Calculated properties

We ran DFT (r2SCAN) on intermetallic Mo₄IrRhCu₂ [#123] and found that its cell volume per atom is 14.1 Å3/atom.